First-principles data

Compound & Symmetry & System & Theory & Remark & Result & measured \\
\hline
KGdGeS₄ & P2₁ & - & PBE+U & - & ΔEf -1.53 eV/atom & - \\
Sc₄Ir₇Co & C2/m & uniaxial strain ∥ [001]: +1.6% & DFT-PBEsol & - & longest Sc–X distance (X = first-shell neighbor) 3.195 angstrom; average Poisson strain -0.441 % & - \\
AlTaO₄ & P-4m2 & under 4 GPa & DFT-r2SCAN & doubtful & harmonic mean of the directional hole effective masses 1.051 m₀ & - \\
Mo₂SSe₃ & - & nanosheet & DFT (LDA) & - & conduction-band effective mass 0.61 m₀ & - \\
TaNb & P4/nmm & - & DFT-r2SCAN & - & mass density 12.60 g/cm^3; average distance from each atom to its closest neighbor 2.859 angstrom; lattice parameter a 3.302 angstrom; lattice parameter c 13.24 angstrom; average Ta-site bond length (first coordination sphere) 2.985 angstrom & - \\
TiNb₃Li₄ & Im-3m & -1% equibiaxial strain in (111) & DFT-PBEsol & - & volume per atom 14.6 Å³ per atom & - \\
SrTiN₂ & P4/nmm & under 15 GPa & MACE-MPA-0+D3(BJ) (machine-learned potential) & - & volume per atom 13.0 Å³ per atom & - \\
Al₂PAs & P3m1 & - & DFT-PBEsol & - & polycrystalline shear modulus in the Voigt-Reuss-Hill approximation 40.96 GPa; Hill Young's modulus EH 104.8 GPa; single-crystal elastic constant C11 139.8 GPa; single-crystal elastic constant C12 55.54 GPa; single-crystal elastic constant C13 40.76 GPa & - \\
NaLiTi₄O₈ & F-43m & - & DFT-PBE & - & ΔEf -2.81 eV/atom & - \\
TiNb₃Co₄ & P4/mmm & - & MACE-MPA-0 (machine-learned potential) & doubtful: it relaxed to a cell whose proportions differ from the given one's by over 8% & volume per atom 14.1 Å³ per atom & - \\
MgZn₂Se₃ & Imm2 & - & LAK & - & harmonic mean of the directional hole effective masses 0.409 m₀ & - \\
V2RuNiSi2 & R3m & - & SCAN & - & volume per atom 14.2 Å³ per atom & - \\
Ge₃Si₃N₈ & R3 & ε_biax = +1.6% in the (0001) plane, all other strains zero & DFT-PBEsol & - & calculated minimum vertical band gap 2.818 eV & - \\
rutile GeO2 & P42/mnm & -1.6% uniaxial strain along [100] & DFT-PBE & - & lattice parameter c 2.913 angstrom; mass density 5.972 g/cm^3; average distance from each atom to its closest neighbor 1.901 angstrom; shortest Ge–neighbor distance in the first coordination shell 1.901 angstrom; longest Ge–X distance (X = first-shell neighbor) 1.940 angstrom; average Poisson strain 0.486 % & unstrained GeO2 (rutile structure, P42/mnm): density 6.279 g/cm³ (298 K); unstrained GeO2 (tetragonal, P42/mnm): a = 4.4, c = 2.9 Å \\
CuSnO₂ & P4mm & - & DFT-r2SCAN & doubtful & DOS within ~0.2 eV of EF 0.349 states/eV per atom; average band velocity magnitude at EF 3.879 10⁵ m/s & - \\
Sr₄AlTaO₈ & C2/m & - & DFT-HSE06 & - & calculated bandgap 4.44 eV & - \\